DFT results

| Crystal | Space group | Theory | Electron effective mass [mₑ] |
|---|---|---|---|
| AgBiS$_2$ (silver bismuth sulfide) | R$\bar{3}$m | r2SCAN+D4 | 0.28 |
| AgHF$_2$ | P4/mmm | r2SCAN+D4 | 0.53 |
| In$_2$Te$_2$Se | Cc | r2SCAN+rVV10 | 0.16 |
| ZnCuSeBr | Pmmn | r2SCAN+D4 | 0.19 |
| Cu$_2$SrGeSe$_4$ | Ama2 | r2SCAN+rVV10 | 0.39 |
| chalcopyrite AgInS2 | I-42d | r2SCAN meta-GGA | 0.15 |
| In$_2$IBr | P4/mmm | r2SCAN+rVV10 | 0.38 |
| TlAsS$_4$ | Pnc2 | r2SCAN meta-GGA | 0.33 |
| HgCuSi$_3$As$_5$ | P1 | r2SCAN meta-GGA | 0.14 |
| Bi2FeCrO6 | R3 | r2SCAN meta-GGA | 8.03 |
| BaCN2 | R-3m | r2SCAN meta-GGA | 0.59 |
| HgCdI4 | P-4m2 | r2SCAN meta-GGA | 0.29 |
| Pb$_4$OSe$_3$ | Pmmn | r2SCAN+rVV10 | 0.24 |
| CsAg3S2 | C2/m | r2SCAN+rVV10 | 0.29 |
| BiSbTe$_2$S | R3m | r2SCAN meta-GGA | 0.13 |
| LaBi$_2$TaO$_7$ (lanthanum bismuth tantalum oxide) | Imma | r2SCAN meta-GGA | 0.75 |
| Na$_2$Pb$_2$O$_3$ (sodium lead oxide) | C2/c | r2SCAN meta-GGA | 0.73 |
| Tl$_2$HgZnS$_4$ (thallium mercury zinc sulfide) | P3m1 | r2SCAN+rVV10 | 0.14 |
| In$_3$Mg$_2$Sb$_4$Cl | I$\bar{4}$m2 | r2SCAN meta-GGA | 0.05 |
| Ra$_3$SnS$_4$ (radium tin sulfide) | Cmc2$_1$ | r2SCAN+rVV10 | 0.88 |
| Zr$_2$Zn$_5$Se$_4$Cl$_{10}$ | P2 | r2SCAN meta-GGA | 4.00 |
| RbSrSb | Pnma | r2SCAN meta-GGA | 0.30 |
| PtTl$_2$SiS$_4$ | I4/mcm | r2SCAN+rVV10 | 0.37 |
| Rb$_2$AgBiCl$_6$ (rubidium silver bismuth chloride) | Fm$\bar{3}$m | r2SCAN meta-GGA | 0.39 |
| Ba2CdWO6 | R-3 | r2SCAN meta-GGA | 2.02 |
| Cs$_2$BaSnTe$_4$ (cesium barium tin telluride) | I$\bar{4}$2m | r2SCAN+rVV10 | 0.47 |
| In$_2$Te$_5$(I) | - | r2SCAN+rVV10 | 0.35 |
| ZrHfSeS$_5$ | Pm | r2SCAN+rVV10 | 0.24 |
| In$_2$O$_2$ICl | Pmm2 | r2SCAN+rVV10 | 0.29 |
| Ba4Hf3PoO12 | I4/m | r2SCAN meta-GGA | 0.57 |
| LaYO2Te | Cmcm | r2SCAN meta-GGA | 3.49 |
| TlSr$_2$NbO$_6$ (thallium strontium niobium oxide) | R$\bar{3}$ | r2SCAN meta-GGA | 0.45 |